Calculated properties

| compound | space group | system | functional | remark | result | expt. |
|---|---|---|---|---|---|---|
| PdAg3 | P-6m2 | - | DFT-PBEsol | - | density of states N(E) averaged over approximately E_F ± 0.2 eV 0.360 states/eV per atom; average v_F 8.739 10⁵ m/s | - |
| O2Sn(0001) surface | P3_221 | 10.6 Å film | optB88-vdW | - | valence band maximum below the vacuum level 7.0 eV | O2Sn (P42/mnm): ionisation energy 7.9 eV |
| Co2SiSnV2 | P-4m2 | - | PET-OMat-S (machine-learned potential) | - | average volume per atom 15 A^3/atom | - |
| S3SeSn2 | P-3m1 | two-dimensional structure, 2 layers | MACE-MPA-0+D3(BJ) (machine-learned potential) | - | cleavage energy 0.4 J m-2 | - |
| CoCuGeSi(010) surface | Pmc2_1 | 17.2 Å film | DFT-PBEsol | - | surface energy per unit area 1.7 J m-2 | - |
| NbO5Sb | Cmc2_1 | - | DFT-PBEsol | - | mean Nb–neighbor distance (6 nearest neighbors) 2.002 angstrom | - |
| BiSe4Ta | Cm | two-dimensional structure, 1 layer | PBE+D3(BJ) | - | average nearest-neighbour interatomic distance 2.628 angstrom; thickness between the outermost atoms 3.471 angstrom; unit-cell parameter a 3.600 angstrom; lattice parameter b 6.801 angstrom | - |
| MoSTaTe3 | P3m1 | Te-site Bi (BiTe) (site 3 of 3), 16.7% Bi | r²SCAN+rVV10 | doubtful | density of states N(E) averaged over approximately E_F ± 0.4 eV 0.588 states/eV per atom | - |
| Ge5Sn3 | Amm2 | - | DFT-PBEsol | - | density of states N(E) averaged over approximately E_F ± 0.4 eV 0.133 states/eV per atom | - |
| Si2N2O | Cmc21 | neutral N vacancy, 30-atom cell, from the pure elements | DFT-PBEsol | - | ΔE_f 5.6 eV | - |
| HfSe2SnTe2 | - | two-dimensional structure | DFT-HSE06 | doubtful: this k-mesh is coarse for a metal | workfunction 5.6 eV | - |
| MgAl2 | I41/amd | Zn substituting for Al, under +1.5% of biaxial strain in the (001) plane, 1 in 16 | DFT-PBEsol | - | density of states N(E) averaged over approximately E_F ± 0.4 eV 0.420 states/eV per atom | - |